Simulation summary

| formula | system | theory | remark | result |
|---|---|---|---|---|
| bare Al(111) surface | ordered monolayer of the thiol C6HF5S (R-SH → RS* + ½ H2, R = pentafluorophenyl), 3.63 molecules per nm², 2 per cell | BEEF-vdW on rev-vdW-DF2 geometries | not checked against measurements; a thicker slab binds a little more weakly | energy change per molecule on reaction of the gas with the uncoated surface (negative if energy is released) -1.28 eV |
| bare Ir(111) surface | ordered monolayer of the sulfonic acid C12H26O3S (R-SO3H → RSO3* + ½ H2, R = dodecyl), 3.93 molecules per nm², 1 per cell | optB88-vdW on rev-vdW-DF2 geometries | not checked against measurements; a thicker slab probably binds a little more strongly | energy change per molecule on reaction of the gas with the uncoated surface (negative if energy is released) -2.40 eV |
| clean TiN(100) surface | ordered monolayer of the carboxylic acid C7H5F9O2 (R-COOH → RCOO* + ½ H2, R = 1H,1H,2H,2H-perfluorohexyl), 3.74 molecules per nm², 2 per cell | r2SCAN+rVV10 on rev-vdW-DF2 geometries | not checked against measurements | energy change per molecule on reaction of the gas with the uncoated surface (negative if energy is released) -3.00 eV; φ (uncoated substrate) 2.80 eV |
| bare rutile TiO2(110) | ordered monolayer of the phosphonic acid C12H11O3P (R-PO(OH)2 → RPO3H* + H*, R = biphenyl-4-yl, H* on a surface anion), 5.23 molecules per nm², 2 per cell | BEEF-vdW on rev-vdW-DF2 geometries | not checked against measurements; sensitive to the slab's thickness; not every molecule is bonded to the surface; protons moved, so the layer isn't quite the equation's product | energy change per molecule on reaction of the gas with the uncoated surface (negative if energy is released) -1.25 eV |